Simulation summary

According to HSE06, a substitutionally disordered alloy of Cu2ZnSn0.75Ge0.25S4 (space group I-4) has a bandgap to the lowest conduction state at the zone-edge wave vector (0.5, 0.5, 0) of 1.79 eV.
At the HSE06 level, a substitutionally disordered alloy of MgxCa1−xCN2 (x = 0.233) (space group R-3m) shows a bandgap to the lowest conduction state at the zone-edge wave vector (0.5, 0, 0.5) of 5.25 eV and an energy of the lowest conduction band near the k-point (0.46, 0, 0.84) above the valence-band top of 5.34 eV.